Simulation summary

Formula, Symmetry, Case, Theory, Remark, Result, observed
BAlN₂, #115, "O-on-N substitution, (001) biaxial strain ε_∥ = -1% (ordered-cell indexing), 25% O", PBE, -, calculated largest spacing between adjacent energy levels near the Fermi level 1.147 eV; calculated energy gap between occupied and unoccupied states 0.000 eV, -
Ga₃Al₂P₄As, #44, "neutral Ga vacancy (next to 2 As and 2 P), 30-atom supercell", PBE, doubtful, total spin magnetic moment of the cell 0.443 μ_B; largest atomic spin magnetic moment 0.059 μ_B, -
Pt4Pd, C2/m, "(100) surface, 4.0 Å film", PW91, -, calculated electronic band gap 0.00 eV, -
SrAl₄, #139, "Ba-on-Sr substitution, 1 of 5 replaced", LAK, doubtful: it includes the strain energy of another functional's geometry, substitution energy 0.02 eV, -
C14 HfOs₂, -, "(101̄0) face, thickness t = 4.5 Å", PBE, -, calculated electronic band gap 0.00 eV, "bulk HfOs2 (C14, P63/mmc): band gap 0 eV (a metal, no gap)"
θ-tantalum nitride, #187, "(112̄0) face, thickness t = 4.4 Å", r2SCAN, doubtful: it includes the strain energy of another functional's geometry, surface energy per unit area 3.52 J/m2, -
HfPt₂Se₅Te, #8, -, PBE+D3(BJ), -, enthalpy of formation -0.59 eV per atom, -
Hf3CN2, C2/m, "Cl substituting for C, 1 in 5", r2SCAN, -, lattice constant a 5.652 Å; b-axis lattice constant 9.743 Å; cell parameter along the c axis 3.266 Å; mean dopant–neighbour distance over the 6 closest atoms 2.531 Å; atomic volume change ΔΩ/Ω_0 2.724 %, -
Sc₄AlGaN₆, #12, "(010) face, thickness t = 4.6 Å", r2SCAN+D3(BJ), -, surface energy per unit area 3.51 J/m2, -
ZrNbO₄, #115, "neutral O vacancy (4-fold site), 24-atom supercell, referenced to the pure elements", PBEsol, -, E_f 4.73 eV, -
PtPdZn₂, #63, "(001) face, thickness t = 6.1 Å", PBE, doubtful, average DOS within approximately ±0.2 eV of the Fermi level 0.358 states/eV per atom, -
Fe₂PtPd, #47, "(110) face, thickness t = 4.3 Å", PBEsol, -, magnetization M 1.71 μ_B/atom, -